DFT results

Within DFT (r2SCAN), the calcium wolframate (110) surface in C2/m is found to have a surface energy of 0.3 J/m2. the Al3Zn3N5 (11-20) surface in R3m was studied in DFT (r2SCAN), where its surface energy equals 1.8 J/m2. Within DFT (r2SCAN), the ZnMgO2 (130) surface in Pmc2_1 is found to have a surface energy of 1.3 J/m2. The (100) surface of C10H17 in P-1 was studied in r2SCAN+rVV10, where its surface energy equals 0.1 J/m2.